DFT results

orthorhombic Ni<sub>2</sub>Si [Pnma] was studied in r2SCAN, where its bulk modulus B equals 219 GPa. In experiments on it, the bulk modulus is 147 GPa (orthorhombic Pbnm, x-ray diffraction).